## PdAg₂ (100) in Pnma, no. 62, 11.5 Å film
rev-vdW-DF2 results
calculated energy gap: 0.0 eV

## GeS₂ in Fdd2, no. 43, Sn dopant on a S site (Sn_S) (site 1 of 3), 1 in 24
hybrid DFT (HSE06) results
energy of substitution: 1.4 eV

## W6PtAl in Pm-3
DFT (r2SCAN) results
electronic DOS in a window of about ±0.4 eV centered on the Fermi energy: 0.465 states/eV per atom

## CsKS in P4/nmm, (100) surface, 15.1 Å film
DFT (r2SCAN) results
calculated energy gap: 2.2 eV

## Li₂Cu₂TiS₄ in I-42m, no. 121
r2SCAN+rVV10 results
volume: 19 Å³ per atom

## CsCrSe2 in R3m
DFT (r2SCAN) results
elastic stiffness constant C44: 25.13 GPa
largest single-site spin moment (m_max): 3.157 Bohr magnetons
ν (Hill average): 0.247
polycrystalline P-wave velocity: 3.959 km s⁻¹
speed of sound (shear waves, polycrystal): 2.295 km s⁻¹
Debye temperature from elastic constants: 254.6 K

## Si₇C₃Ge₄ in P1, no. 1, Ga dopant on a Si site (Ga_Si) (site 6 of 7), 1 in 14
r2SCAN+SOC results
remark: doubtful: it includes the strain energy of another functional's geometry
energy of substitution: -0.3 eV

## Nb₂Te₃ in P2₁/m, no. 11, neutral Te vacancy (V_Te) (5-fold site), 30-atom cell, Te-rich
DFT (r2SCAN) results
defect formation enthalpy ΔHf: 2.9 eV

## Rb₃AuI₂ in I4/mmm, no. 139
DFT (r2SCAN) results
remark: doubtful
direction-averaged hole mass mh (harmonic mean): 2.062 m₀

## Mg₃Ag₄Al in I4/mmm, no. 139, Ca dopant on a Mg site (Ca_Mg) (14-fold site), 1 in 15
mBEEF results
remark: doubtful: it includes the strain energy of another functional's geometry
energy of substitution: 0.6 eV

## Sc₂CuGa₂ (100) in P4/mbm, no. 127, 12.9 Å film
DFT (LDA) results
electronic DOS in a window of about ±0.2 eV centered on the Fermi energy: 0.827 states/eV per atom

## Ag₂O₃ in Fdd2, no. 43, Pb dopant on an Ag site (Pb_Ag), 1 in 12
PET-OMat-S (machine-learned potential) results
energy of substitution: -2.5 eV

## B2 CoGa in Pm-3m, no. 221, Rh dopant on a Ga site (Rh_Ga), 1 in 16
DFT (r2SCAN) results
a: 2.850 Å
mean distance between the dopant and its 8 nearest neighbours: 2.531 Å
change in cell volume per atom: 0.637 %

## NiCu₂ (0001) in P-3m1, no. 164, 18.4 Å film
DFT (PBEsol) results
workfunction: 5.0 eV

## V₄CrIr₅ in P4/mmm, no. 123
r2SCAN-L results
electronic DOS in a window of about ±0.2 eV centered on the Fermi energy: 1.071 states/eV per atom

## Pd₈AuIn₂ (001) in Immm, no. 71, 12.0 Å film
HISS results
remark: doubtful: it includes the strain energy of another functional's geometry
surface formation energy: 1.5 J m-2